Simulation summary

| crystal | space group | method | remark | computed energy gap [eV] |
|---|---|---|---|---|
| Cu2NiO3 | Pmmn, no. 59 | hybrid DFT (HSE06) | not the ground state; doubtful | 1.44 |